Calculated properties

According to RPBE//rev-vdW-DF2, the dissociation of adsorbed NH into adsorbed H and N on Si-terminated Mo5Si3(110) has an activation energy from the adsorbed reactant of 1.55 eV.
According to r²SCAN-D4//ωB97X-D3(BJ), the gas-phase electron-impact dissociative ionization SiFCl2Br + e⁻ → Br⁺ + SiFCl2 + 2e⁻ (remark: not checked against measurements) has a thermodynamic threshold energy at 0 K of 15.76 eV.
At the rev-vdW-DF2 level, the band of the antisymmetric C-H stretch of CH3 bonded to N (the lower in wavenumber of 2 such; one mode per cell) at the reacting site after the step O-H* + SiMe3(NMe2) → O-SiMe2(NMe2)* + CH4 on amorphous SiO2 surface carrying 4.1 × 10¹⁴ OH/cm² (lateral cell size 1.5 nm²) (remark: not checked against measurements; one small patch, and a learned potential made the glass; the product may have lower forms) shows an out-of-plane IR intensity per cell of 3.5 km/mol.
At the r2SCAN level, L21 AlVNi2 (remark: not checked against measurements; the lattice has imaginary phonons at 295 K in one or more functionals) shows a spin-summed Fermi surface area of 27.5 Å⁻², a Fermi velocity averaged over the Fermi surface of 2.87 ×10⁵ m/s and a N(E_F) of 0.740 states/(eV atom).
At the HSE06 on r²SCAN geometries level, a Zn atom (bonded to 4 O at 1.93 to 2.00 Å) in amorphous 1:1:4 indium-gallium-zinc oxide (melt-quench model no. 1, without defects) (remark: such values missed their lab check; a learned potential made the glass) shows a ⁶⁷Zn quadrupolar coupling constant C_Q of 14.5 MHz.
At the rev-vdW-DF2//r²SCAN+rVV10 level, bis(ethylcyclopentadienyl)ruthenium adsorbed on a full inhibitor layer of acetylacetone (enol) (bound by Hacac + OH* → C5H7O2* + H2O; 3.1 per nm²), less one molecule per cell, on non-crystalline Ta2O5 with 4.7 surface OH groups per square nanometer (lateral cell area: 1.27 nm²) (remark: not checked against measurements; one patch of a glass that a learned potential made; the slab has a lower form) shows an energy change on adsorption of the intact molecule (negative if bound) of -0.97 eV.
According to vdW-DF2, H2O on unpassivated CoSi2(111), Si-Co-Si trilayer-terminated (non-dissociative adsorption, θ = 0.91 nm⁻²) (remark: not checked against measurements) has an adsorption energy (negative if bound) of -0.16 eV.
At the r2SCAN level, an N vacancy near the interface of amorphous Al2O3 on amorphous Si3N4 (0.2 Å into the amorphous Si3N4 from interface 2, at a site bonded to 2 Al + 2 Si) (remark: one site in one model; a metastable level in HSE06; the defect moves or rebonds away from this site; includes a wider rearrangement of the stack; the same calculation in HSE06 missed its lab check) shows a trap energy E_T − E_V for the +2/+1 transition, with respect to the a-Si3N4 valence band of 0.27 eV.
According to rev-vdW-DF2, O atom transfer from adsorbed CH3C(O)CHC(CH2)O to the Si-terminated NiSi2(111) surface, leaving CH3C(O)CHCCH2* (remark: not checked against measurements) has a ΔE_r (each adsorbed species calculated separately) of 0.05 eV.
According to r2SCAN, H_i in rocksalt TaC (Fm-3m) (in the most stable geometry along its diffusion pathway) (remark: not checked against measurements) has a trace of the relaxation volume tensor of 3.3 Å3.
At the PBE0-D3(BJ)//ωB97X-D3(BJ) level, the gas-phase dissociative ionization e⁻ + RuH(CO)3 → RuH(CO)2 + CO⁺ + 2 e⁻ (remark: not checked against measurements) shows a thermodynamic threshold energy at 0 K of 15.70 eV.
At the ωB97X-D3(BJ) level, the transition state of the gas-phase oxidative addition Rh(C2H4)(acac) + Si2H6 → Rh(C2H4)(SiH3)2(acac) (singlet path; acac: acetylacetonate) shows a breaking Si-Si bond distance of 2.44 angstrom, a MBO of the breaking Si–Si bond of 0.71, a Rh-Si distance (shorter forming bond) of 2.39 Å, a Rh-Si Mayer bond order (shorter forming bond) of 0.55, a Rh-Si distance (longer forming bond) of 2.46 Å and a Rh-Si Mayer bond order (longer forming bond) of 0.55.